When the W_Hf–Vac_O pair in ordered Hf0.5Zr0.5O2 (space group Pc) (polar orthorhombic phase, Hf and Zr in alternate (001) planes, charge +1, spin 1/2, on the O site with 2 Hf and 2 Zr at a mean 2.19 Å, about C1 symmetry, nucleus: Zr with 6 O at 2.06 to 2.23 Å, 3.41 Å from the atom with the most spin) is calculated with DD-PBE0 on HSE06 geometries (remark: hardly checked against measurements for such a metal; the isotropic part lacks core polarization), the b(⁹¹Zr) (axial hf coupling, A∥ = a + 2b) is 1.68 MHz.